First-principles data

PET-MAD-S 1.6 (machine-learned potential) predicts that a nanosheet of Mo3 S4 Se2 (remark: doubtful: the cell and its end members may not have kept one structure) has an enthalpy of mixing from the two-dimensional end members MoSe2 and MoS2 of the same structure type of -4.386 meV per atom.
Stillinger-Weber (force field) predicts that a nanosheet of Mo3 S5 Se1 (remark: doubtful: the cell and its end members may not have kept one structure) has an enthalpy of mixing from the two-dimensional end members MoSe2 and MoS2 of the same structure type of 5.736 meV per atom.